vdW-DF-C09 gives Mg7Li [P-6m2] ((0001)-plane biaxial strain: -1%) a mean density of states in a window of roughly ±0.2 eV centred on EF of 0.384 states/eV per atom, an E_strain of 1.264 meV atom⁻¹ and an avg. in-plane stress (+ = tension) of -0.839 GPa.